Simulation summary

Ti₃CN₂ (C2/c), (010) face, t_film = 9.0 Å
functional: DFT (PBEsol)
surface energy per unit area: 3.57 J m⁻²

dinickel silicide (Ni₂Si) (Pnma), (100) face, t_film = 4.9 Å
functional: DFT (PBEsol)
surface energy per unit area: 2.12 J m⁻²

Cd₂AsCl (P3m1), (11-20) face, t_film = 4.4 Å
functional: DFT (r2SCAN)
remark: doubtful: it includes the strain energy of another functional's geometry
surface energy per unit area: 0.17 J m⁻²

c-boron nitride, (110) face, t_film = 7.6 Å
functional: DFT (PBEsol)
surface energy per unit area: 3.15 J m⁻²

Mg₂ZnSTe₂ (P3m1), (11-20) face, t_film = 6.5 Å
functional: PET-OMAD-S (machine-learned potential)
surface energy per unit area: 0.25 J m⁻²

Ta₂NbGe₆ (C222), (001) face, t_film = 13.5 Å
functional: PW91
remark: doubtful: it includes the strain energy of another functional's geometry
surface energy per unit area: 1.66 J m⁻²

ordered NiSe₀.₅S₀.₅ (P-6m2), (11-20) face, t_film = 5.4 Å
functional: SevenNet-0 (machine-learned potential)
surface energy per unit area: 0.17 J m⁻²

ordered Ge₀.₅Si₀.₅O₂ (C222₁), (110) face, t_film = 5.0 Å
functional: revTPSS
remark: doubtful: it includes the strain energy of another functional's geometry
surface energy per unit area: 0.54 J m⁻²

ZrNiSi₂ (Pmn2₁), (100) face, t_film = 5.8 Å
functional: DFT (PBE)
surface energy per unit area: 1.41 J m⁻²

CoFe₃ (P4/mmm), (110) face, t_film = 5.9 Å
functional: MACE-MPA-0 (machine-learned potential)
surface energy per unit area: 2.45 J m⁻²

Hg₃In (Pmmn), (100) face, t_film = 5.7 Å
functional: PET-OMAD-S (machine-learned potential)
surface energy per unit area: 0.31 J m⁻²

TiSnSe₄ (Imma), (110) face, t_film = 5.2 Å
functional: DFT (PBE)
remark: doubtful: it includes the strain energy of another functional's geometry
surface energy per unit area: 0.20 J m⁻²

ordered ZnS₀.₅Se₀.₅ (R3m), (11-20) face, t_film = 3.9 Å
functional: DFT (LDA)
remark: doubtful: it includes the strain energy of another functional's geometry
surface energy per unit area: 0.47 J m⁻²

fluorite-type SrCl2 (Fm-3m), (110) surface, 7.3 Å film
functional: DFT (PBEsol)
surface energy per unit area: 0.33 J m⁻²

HfZrTiN₃ (Imm2), (010) face, t_film = 6.7 Å
functional: DFT (PBEsol)
remark: doubtful: it includes the strain energy of another functional's geometry
surface energy per unit area: 1.61 J m⁻²

CoNiGe2Si2 (R3m), (11-20) surface, 7.8 Å film
functional: DFT (PBE)
remark: doubtful: it includes the strain energy of another functional's geometry
surface energy per unit area: 1.06 J m⁻²

PtNiGeSi (Pmc2₁), (010) face, t_film = 11.9 Å
functional: DFT (r2SCAN)
surface energy per unit area: 1.94 J m⁻²

TaNbAsP (Imm2), (010) face, t_film = 5.1 Å
functional: vdW-DF-cx
remark: doubtful: it includes the strain energy of another functional's geometry
surface energy per unit area: 2.92 J m⁻²

GaAlN2 (R3m), (11-20) surface, 4.7 Å film
functional: PET-MAD-S 1.6 (machine-learned potential)
surface energy per unit area: 2.30 J m⁻²

ScCu₂InO₄ (C2/m), (010) face, t_film = 6.4 Å
functional: DFT (LDA)
surface energy per unit area: 1.13 J m⁻²

InAlP2 (R3m), (11-20) surface, 4.0 Å film
functional: r2SCAN+rVV10
remark: doubtful: it includes the strain energy of another functional's geometry
surface energy per unit area: 0.77 J m⁻²

strontium hydride bromide (SrHBr) (P4/nmm), (100) face, t_film = 6.3 Å
functional: DFT (r2SCAN)
surface energy per unit area: 0.56 J m⁻²

AuAgAl (R3m), (11-20) face, t_film = 5.9 Å
functional: DFT (PBE)
remark: doubtful: it includes the strain energy of another functional's geometry
surface energy per unit area: 0.86 J m⁻²

IrPtSi₂ (Pmn2₁), (100) face, t_film = 7.1 Å
functional: DFT (LDA)
remark: doubtful: it includes the strain energy of another functional's geometry
surface energy per unit area: 2.33 J m⁻²

Li₂Pt₃B (P4₃32), (001) face, t_film = 10.1 Å
functional: PET-OMAD-S (machine-learned potential)
surface energy per unit area: 1.66 J m⁻²

In2Al3P5 (Imm2), (100) surface, 8.0 Å film
functional: DFT (r2SCAN)
surface energy per unit area: 0.87 J m⁻²

Hf₂Ni₂Al (P4/mbm), (100) face, t_film = 7.0 Å
functional: DFT (PBE)
surface energy per unit area: 2.14 J m⁻²

TaNb₂Al₉ (Immm), (001) face, t_film = 5.7 Å
functional: DFT (r2SCAN)
surface energy per unit area: 2.15 J m⁻²

TiSnSe (P3m1), (11-20) surface, 5.0 Å film
functional: DFT (PBEsol)
surface energy per unit area: 0.80 J m⁻²

low cristobalite (silicon dioxide), (001) face, t_film = 8.7 Å
functional: DFT (PBE)
remark: doubtful: it includes the strain energy of another functional's geometry
surface energy per unit area: 1.96 J m⁻²
expt.: SiO2 (amorphous): mean surface energy 0.27 J/m² (surface enthalpy)

C54 titanium disilicide, (100) face, t_film = 4.8 Å
functional: DFT (r2SCAN)
remark: doubtful: it includes the strain energy of another functional's geometry
surface energy per unit area: 2.01 J m⁻²

TiNbCN (P4/mmm), (110) face, t_film = 8.7 Å
functional: PET-OMat-S (machine-learned potential)
surface energy per unit area: 1.01 J m⁻²